Computed values

the aqueous cleavage of the Si-O bond of SiH-O at a corner of the cage Si4O6, whose other corners bear H (a cluster model of hydrogen silsesquioxane) by acid hydrolysis with H3O⁺ (3 further explicit waters, etchant at 1 mol/L, associative path) was studied in PBE0-D3(BJ)/SMD//B3LYP-D4 (remark: this method missed its lab check; probably too high, as the hydronium must stay beside the bond), where its Gibbs energy barrier at 25 °C (largest rise from the reactants or any minimum reached first) equals 64.0 kJ/mol and its log10 of the Eyring rate per bond in s⁻¹ (25 °C, 1 mol/L of etchant) equals 1.6. monoclinic (P21/c) Hf0.5Zr0.5O2 with Ca on 9.38% of the cation sites and compensating vacancies on 4.69% of the O sites (stress-free, one quasi-random Zr15Hf14Ca3O61 cell) was studied in r2SCAN+rVV10 (remark: not checked against measurements), where its Hill bulk modulus equals 195 GPa and its Hill shear modulus equals 86 GPa. The reaction C6H4N3* + H2O → benzotriazole + OH* at a full inhibitor layer of benzotriazole (bound by benzotriazole → C6H4N3* + ½ H2; 4.7 per nm²) on clean (111) surface of copper (1.48 nm² cell, gas at 10 Pa) was studied in transition-state theory on rev-vdW-DF2//r2SCAN+rVV10 (remark: r2SCAN+rVV10 missed its lab check on layers' densities and losses; includes a rearrangement of the surface; other bonds change too), where its log10 of the net rate per site in s⁻¹, ignoring competing reactions (150 °C) equals -2.4, its log10 of the net rate per site in s⁻¹, ignoring competing reactions (250 °C) equals -0.6, its log10 of the net rate per site in s⁻¹, ignoring competing reactions (350 °C) equals 0.5 and its log10 of the net rate per site in s⁻¹, ignoring competing reactions (450 °C) equals 1.3. Within PBEsol on r2SCAN geometries, substitutional Al on the Si site at the (4,2) single Shockley stacking fault on the (0001) plane in SiC [P63mc] (6H polytype, Zhdanov numbers counted towards the Si face, charge -1) (remark: not checked against measurements) is found to have a segregation energy (on the site nearest the fault plane, negative if bound, from the side of the polar fault on which the guest's energy is lower) of 0.006 eV and a segregation energy (on the lowest site near the fault, negative if bound, from the side of the polar fault on which the guest's energy is lower) of -0.042 eV. wz-AlN:In,Y with 8.33% In and 8.33% Y as percentages of all cation sites (stress-free, one quasi-random Al40In4Y4N48 cell) was studied in r2SCAN (remark: not checked against measurements), where its lattice constant a equals 3.202 Å and its lattice constant c equals 5.100 Å. An O atom (neighbours Zn at 1.90 Å (which has 4 O), Zn at 1.91 Å (4 O), In at 2.00 Å (4 O); 3.73 Å from the defect) at an O vacancy (charge +2; the missing O was bonded to 1 Ga and 2 Zn; nearest metals Ga at 1.8 Å, Zn at 2.6 Å, Zn at 3.0 Å, Zn at 3.3 Å and Zn at 3.5 Å) in amorphous In-Ga-Zn oxide (In:Ga:Zn = 1:3:6) was studied in LAK ΔSCF on r2SCAN geometries (remark: not checked against measurements; a learned potential made the glass; includes a lasting rearrangement of the glass; without the cell's charged background, about 0.2 eV higher per unit of positive charge), where its core-level O 1s binding-energy shift (relative to its element's mean in the defect-free film) equals -0.54 eV. Within optB88-vdW//rev-vdW-DF2, the CHCHCC adsorbate on the Al/Ir-terminated IrAl(110) facet (remark: the same calculation in rev-vdW-DF2 missed its lab check) is found to have a formation energy (against CH4(g) and H2(g)) of 5.53 eV. Within r2SCAN ΔSCF on r2SCAN+rVV10 geometries, a surface Al atom (bonded to 5 O; 1.4 Å below the adsorbate-free surface's top heavy atom) beside the adsorbed product of the step O-H* + WF6 → O-WF5* + HF on hydroxylated α-Al2O3(0001) slab carrying 15.3 bridging OH groups per square nanometer of surface (coverage 0.73 per nm²) (remark: its lab check passed, but had no case like this; its calibration, in a metal, may not carry over; the product may have lower forms) is found to have a core-level Al 2p3/2 binding energy (from the vacuum level of the adsorbate-free surface, calibrated to one measured line) of 77.90 eV. Within scalar-relativistic MP2, an isolated Br⁰–Ru⁰ atom pair (lowest electronic state found, relative to the separate atoms) (remark: not checked against measurements) is found to have an interaction energy (1.6 Å apart) of 8.174 eV, an interaction energy (1.8 Å apart) of 0.663 eV, an interaction energy (2 Å apart) of -2.240 eV and an interaction energy (2.2 Å apart) of -3.170 eV. A Cl atom (bonded to Zr; accepting an H bond from O; Cl-Zr 2.59 Å; one of 3 alike) of intact adsorbed ZrCl4 on OH-terminated amorphous InGaZnO4 (6.9 OH nm⁻²) (coverage 0.86 per nm²) was studied in PBEsol ΔSCF on r2SCAN+rVV10 geometries (remark: not checked against measurements; one small patch, and a learned potential made the glass; the surface is metastable, as it has a lower form; a bond of the surface opens), where its core-level Cl 2p3/2 binding-energy shift (relative to Cl bonded to Zr in gaseous ZrCl4) equals -3.36 eV. the reaction Ir(C2H4)2(Cp)* → Ir(C2H4)(Cp)* + C2H4* on Ir(211) was studied in rev-vdW-DF2 (remark: this method missed its lab check; it probably has a faster way to split), where its activation barrier from the adsorbed reactant equals 0.46 eV and its energy of the transition state relative to the gas-phase reactant equals -3.22 eV. CH3N(CH)CH2CH2N(CH2)CH3* dissociation to CH3N(C)CH2CH2N(CH2)CH3* + H* on the CoAl(110) surface exposing both Al and Co was studied in rev-vdW-DF2, where its C-H distance in the transition state (breaking bond) equals 1.43 Å, its magnitude of the transition state's imaginary frequency (rigid slab) equals 489 cm-1, its net Bader charge on the adsorbate in the transition state equals -0.85 e and its zero-point correction to the forward barrier equals -0.08 eV. Within r2SCAN+rVV10, single-atom Sn on a suspended graphene monolayer with a 21.8° misorientation tilt grain boundary built from pentagons and heptagons (where it lands) is found to have a Bader charge of Sn of 0.50 e and a shortest Sn-C distance of 2.47 Å. a rutile TiO2 supercell (8 formula units) with 1 V substituting for Ti and 1 N for O (lowest arrangement found, stress-free, space group Cm) was studied in r2SCAN+rVV10 (remark: not checked against measurements), where its effective coordination number of Ti equals 5.8, its largest displacement of Ti from its ideal site equals 0.14 Å, its largest displacement of O from its ideal site equals 0.09 Å and its largest displacement of N from its ideal site equals 0.09 Å. The reaction [C2H3O2]* + Ru(acac)2(CO)2 → [C2H3O2]Ru(acac)2(CO)* + CO (Ru(acac)2(CO)2 = bis(acetylacetonato)dicarbonylruthenium) at a full inhibitor layer of acetic acid (bound by AcOH + OH* → C2H3O2* + H2O; 3.4 per nm²), less one molecule per cell, on amorphous SiO2 surface with an OH density of 4.1 nm⁻² (1.45 nm² cell) was studied in r2SCAN+rVV10 (remark: an unconfirmed saddle; one patch of a glass that a learned potential made; the slab has a lower form), where its reacting Ru-O distance at the transition state equals 2.10 Å and its reacting Ru-C distance at the transition state equals 2.49 Å. the CO adsorbate on the Al/Sc-terminated Al3Sc(111) facet was studied in RPBE//rev-vdW-DF2 (remark: the same calculation in rev-vdW-DF2 missed its lab check on binding energies; some starts fell apart, so it may be short-lived), where its harmonic free energy of adsorption at 10 Pa (200 °C) equals 0.31 eV, its harmonic free energy of adsorption at 10 Pa (300 °C) equals 0.53 eV and its harmonic free energy of adsorption at 10 Pa (400 °C) equals 0.75 eV. Sulfur on the oxygen site (SO) in wurtzite BeO was studied in r2SCAN with HSE06 band edges (remark: a further charge may be stable), where its lowest stable charge equals -2 e. Within ωB97M-V//r2SCAN+rVV10, the reaction Co* + Cl* + HBr(g) → CoBr* + HCl(g) at a top Co atom (originally bonded to 5 Cl) on CoCl2(10-14) (1.49 nm² cell) (remark: not checked against measurements) is found to have a reaction energy of the ligand's uptake of -0.10 eV. Within PBE0-D3(BJ), the gas-phase reaction Pt(MeCp)Me3 + H2O → PtMe3(OH) + MeCpH (remark: not checked against measurements; a structure keeps a stray imaginary mode) is found to have a reaction enthalpy at 298 K of 159.2 kJ/mol and a reaction entropy at 298 K and 1 bar of 39 J/(mol K). TiCl4 adsorbate on bixbyite In2O3(111) bearing 3.4 bridging F per nm² from fluorination (coverage 0.56 per nm², intact) was studied in HSE06-D3//r2SCAN+rVV10 (remark: not checked against measurements; a bond of the surface opens), where its adsorption energy (negative if bound) equals -2.39 eV. Within ωB97M(2)//PBE0-D3(BJ), the gas-phase reaction MoF2(OH)3 → MoF(OH)3 + F is found to have a bond dissociation enthalpy at 298 K of 440.4 kJ/mol. Within LAK on r2SCAN geometries, a Ga atom (bonded to 5 O; 3.54 Å from the defect) at an O vacancy holding one H (charge -1; as H on metal; the missing O was bonded to 2 Ga and 1 Zn; nearest metals Ga at 1.3 Å, Ga at 2.0 Å, Zn at 2.1 Å, Ga at 3.1 Å and Ga at 3.3 Å) in amorphous gallium zinc oxide with an atomic Ga:Zn ratio of 2:1 (remark: such values missed their lab check; a learned potential made the glass; metals trap two of the electrons, and in HSE06 such forms are almost never as stable as charge +1) is found to have a quadrupole coupling C_Q of ⁷¹Ga of -6.3 MHz. The reaction N-H* + Ru(EtCp)2 → N-Ru(EtCp)* + EtCpH (Ru(EtCp)2 = bis(ethylcyclopentadienyl)ruthenium) at a full inhibitor layer of pivalic acid (bound by tBuCOOH + NH2* → C5H9O2* + NH3; 3.4 per nm²), less one molecule per cell, on amorphous Si3N4 with 4.3 NH2 and 4.3 NH per nm² (1.16 nm² cell) was studied in r2SCAN+rVV10 (remark: one patch of a glass that a learned potential made; the slab has a lower form), where its Bader charge of the reacting N atom at the transition state equals -1.59 e, its Bader charge of the reacting H atom at the transition state equals 0.34 e, its Bader charge of the reacting Ru atom at the transition state equals 0.77 e and its Bader charge of the reacting C atom at the transition state equals -0.13 e. interstitial oxygen in amorphous indium gallium zinc oxide (In:Ga:Zn = 3:1:1) (at a site where it rests at charge 0 as a peroxide ion, with O bonded to In at 2.16 Å, In at 2.26 Å, In at 2.42 Å, and O bonded to In at 2.23 Å, In at 2.30 Å, In at 2.35 Å) was studied in DD-PBE0 (remark: a learned potential made the glass; not checked against measurements, and a related check on crystals missed; one site in one model), where its transition level below conduction band (0/-2) equals 0.76 eV and its transition level above valence band (0/-2) equals 2.32 eV.